AlBN₂ in P4̄m2 by GGA-PBEsol (remark: doubtful: the cell and its end members may not have kept one structure) → enthalpy of mixing ΔH_mix from the F4̄3m end members BN and AlN 335.9 meV/atom